{"compound": "La2AgAuIn6", "space_group": "P4mm", "system": "1 + 1 superlattice", "method": "vdW-DF3-opt1", "heat of formation [eV/atom]": -0.44}
{"compound": "trigonal LuGdO3", "space_group": "#156", "system": "1 + 1 superlattice", "method": "r2SCAN", "G_Hill [GPa]": 46.48, "Hill-averaged Young's modulus [GPa]": 126.6, "highest zone-center phonon frequency of the computed cell [cm-1]": 507.9, "highest spin magnetic moment among all atomic sites [μB]": 6.748, "ν_VRH": 0.362, "polycrystalline longitudinal elastic wave velocity vl [km s⁻¹]": 4.791}
{"compound": "monoclinic Al2Pt2Co2TiTa", "space_group": "#10", "system": "2 + 2 superlattice", "method": "EAM (force field)", "G_Hill [GPa]": 50.61, "Hill-averaged Young's modulus [GPa]": 138.1, "ν_VRH": 0.364, "polycrystalline longitudinal elastic wave velocity vl [km s⁻¹]": 4.613, "transverse sound velocity vt of the polycrystalline aggregate [km s⁻¹]": 2.132, "ΘD (elastic) [K]": 291.6}
{"compound": "tetragonal Ni2CaGeSi", "space_group": "#129", "method": "PBEsol", "atomic volume [Å³ per atom]": 15.3}
{"compound": "NbIrSi", "space_group": "F-43m", "method": "PET-OMat-S (machine-learned potential)", "incompressibility [GPa]": 205}
{"compound": "rhombohedral Al2PSb", "space_group": "#166", "method": "r2SCAN", "reflectance (589 nm) [%]": 36.61, "RI at 589 nm": 3.063, "k at 589 nm": 1.679, "RI at 193 nm": 0.890, "k at 193 nm": 2.665}
{"compound": "tetragonal Zn2SeS", "space_group": "#115", "system": "3 + 3 superlattice", "method": "HSE06", "mass per unit volume [g cm⁻³]": 4.665, "average nearest-neighbor distance ⟨dNN⟩ [Å]": 2.402, "lattice parameter a [Å]": 3.936, "unit-cell edge length c [Å]": 16.66, "average distance d_avg from S to the 4 nearest atoms [Å]": 2.367, "average distance d_avg from Se to the 4 nearest atoms [Å]": 2.452}
{"compound": "monoclinic CuTiAu4", "space_group": "#12", "system": "2 + 2 superlattice", "method": "EAM (force field)", "remark": "doubtful: it relaxed to a cell whose proportions differ from the given one's by over 8%", "atomic volume [Å³ per atom]": 16.5}
{"compound": "monoclinic RhNiTa2", "space_group": "#10", "system": "2 + 2 superlattice", "method": "PBEsol", "heat of formation [eV/atom]": -0.30}
{"compound": "MoCoIr2", "space_group": "P4/mmm", "method": "r2SCAN", "mass per unit volume [g cm⁻³]": 16.61, "average nearest-neighbor distance ⟨dNN⟩ [Å]": 2.662, "lattice parameter a [Å]": 3.805, "unit-cell edge length c [Å]": 3.724, "average distance d_avg from Co to the 12 nearest atoms [Å]": 2.672}
{"compound": "cubic AlNiRu2", "space_group": "#225", "method": "r2SCAN+SOC", "N(E) within ~0.4 eV of EF [states/eV per atom]": 0.976}
{"compound": "trigonal GaFe2", "space_group": "#164", "method": "PBEsol", "heat of formation [eV/atom]": -0.14}